DFT results

Task: estimate the rev-vdW-DF2 result for MoO(OH)I<sub>2</sub> adsorbed on the Mo(321) surface (remark: a bond is so stretched that an adsorbate may be little more than its pieces; some starts fell apart, so it may be short-lived).
Answer: shortest Mo-Mo bond length at the adsorbate/surface interface 2.52 angstrom, shortest adsorbate-to-substrate I–Mo bond distance 2.82 angstrom, shortest adsorbate-to-substrate O–Mo bond distance 1.94 angstrom, molybdenum–iodine bond length in the adsorbate 3.04 angstrom, largest Mo-O bond length inside the adsorbate 2.14 angstrom and oxygen–hydrogen bond length in the adsorbate 0.98 angstrom